## Co2Al5 (P63/mmc), Pt substituting for Co (12-fold site), 1 in 8
DFT-r2SCAN results
substitution energy: -1.16 eV

## ZnCr₄C₂P (P6̄m2)
MACE-MPA-0 (machine-learned potential) results
Voigt–Reuss–Hill shear modulus: 95.39 GPa
Young's modulus E in the Hill approximation: 241.2 GPa
c11: 291.6 GPa
c12: 103.9 GPa
c13: 118.2 GPa
c33: 271.3 GPa

## barium manganese cobalt oxide (Ba₃Mn₂CoO₉) (R3m), neutral Ba vacancy defect (site 1 of 3), supercell size: 30 atoms
DFT-r2SCAN results
avg. 1NN radial relaxation around the defect (+ outward, − inward): 0.023 Å
maximum host-atom displacement Δr_max: 0.144 Å

## WMo3Cu2Al10 (Cmmm), Mn substituting for Mo (next to 12 Al), 1 in 6
DFT-HSE06 results
near-Fermi-level density of states (DOS, window half-width ≈ 0.4 eV): 0.140 states/eV per atom
spin polarization near the Fermi level: -18.28 %
total magnetic moment per cell: 2.49 μ_B
max. atomic spin moment ms: 3.425 μ_B

## Y2AuZn (P4/mmm)
DFT-HSE06 results
near-Fermi-level density of states (DOS, window half-width ≈ 0.4 eV): 0.499 states/eV per atom

## Ti₅AuIn₄ intermetallic (P4/mmm), neutral In vacancy defect (site 1 of 2), supercell size: 40 atoms
DFT-PBEsol results
near-Fermi-level density of states (DOS, window half-width ≈ 0.4 eV): 1.004 states/eV per atom

## TiCrC (P-62m), B substituting for C (9-fold site), 1 in 9
DFT-HSE06 results
near-Fermi-level density of states (DOS, window half-width ≈ 0.4 eV): 0.135 states/eV per atom
spin polarization near the Fermi level: -45.81 %
total magnetic moment per cell: 12.6 μ_B
max. atomic spin moment ms: 1.875 μ_B

## tin silicide (SnSi₅) (Cmc2₁), neutral Sn interstitial, supercell size: 36 atoms
OFR2 results
near-Fermi-level density of states (DOS, window half-width ≈ 0.4 eV): 0.188 states/eV per atom

## NbFeIrAl (F-43m)
DFT-HSE06 results
theoretical band gap: 0.00 eV

## Ti₄NiZn intermetallic (P4/mmm), (101) face, 11.4 Å slab
DFT-r2SCAN results
electron work function: 3.15 eV

## calcium rhodium antimonide (CaRhSb₂) (P4/nmm), (100) face, 6.5 Å slab
vdW-DF3-opt1 results
remark: doubtful: it includes the strain energy of another functional's geometry
surface energy per unit area: 0.99 J/m^2

## magnesium zinc sulfide (MgZn₂S₃) (I4̄m2), neutral S interstitial, supercell size: 30 atoms
DFT-r2SCAN results
maximum host-atom displacement Δr_max: 1.079 Å

## ZnLaPO (P4/nmm), (100) face, 10.0 Å slab
N12-SX results
theoretical band gap: 1.70 eV
measured: bulk ZnLaPO (P4/nmm): band gap 1.5 eV (approximate)

## Cu2HgSiS4 (Pmn21), Ge substituting for Cu, 1 in 8
DFT-r2SCAN results
cell parameter a: 7.733 Å
unit-cell edge length b: 6.571 Å
c-axis lattice parameter: 6.263 Å
mean dopant–neighbour distance over the 4 closest atoms: 2.572 Å
relative change in volume per atom: 3.486 %

## RbKSc2As2O (I4mm), (100) surface, 8.7 Å film
DFT-HSE06 results
theoretical lowest direct bandgap: 0.671 eV

## BaTlAs (P3m1), Pt substituting for Tl, 1 in 9
DFT-r2SCAN results
remark: doubtful
substitution energy: 0.27 eV